According to r2SCAN, CuInGeS4 in I-4, no. 82 has a G_VRH of 22.48 GPa, an E_VRH of 57.59 GPa, an elastic constant C11 of 62.81 GPa, an elastic constant C12 of 25.64 GPa and an elastic constant C13 of 39.10 GPa.
At the mBEEF level, YScAu2Si2 in P3m1 (at 12 GPa) shows a volume per atom of 17.2 A^3/atom.
According to r2SCAN, In2PAs in P4/mmm has a cell parameter a of 3.957 Å, a unit-cell parameter c of 5.593 Å, a ρ of 6.362 g/cm³ and an average nearest-neighbor distance ⟨dNN⟩ of 2.796 Å.
According to r2SCAN, Hf4GaO8 in F-43m (-0.5% biaxial strain in the (001) plane) has a near-Fermi-level density of states (DOS, window half-width ≈ 0.4 eV) of 0.227 states/eV per atom, an energy relative to the unstrained structure of 0.294 meV atom⁻¹ and a ⟨σ∥⟩ (tension positive) of -0.608 GPa.
According to PET-OMat-S (machine-learned potential), intermetallic Mg4Au3In in P4/mmm, no. 123 has a bulk modulus B of 69 GPa.
At the LDA level, intermetallic Li7In in P-1, no. 2 (remark: without LO-TO splitting) shows a highest optical phonon frequency at Γ of 382 cm^-1.
At the LDA level, intermetallic Ca2CoAu3 in C2/m, no. 12 shows a near-Fermi-level density of states (DOS, window half-width ≈ 0.4 eV) of 0.914 states/eV per atom and a largest atomic spin magnetic moment of 0.674 μB.
According to revTPSS, intermetallic Co3Pt2Pd2Ni in P-4m2, no. 115 has a near-Fermi-level density of states (DOS, window half-width ≈ 0.2 eV) of 1.106 states/eV per atom, a spin polarization near the Fermi level of -65.18 % and a largest atomic spin magnetic moment of 1.991 μB.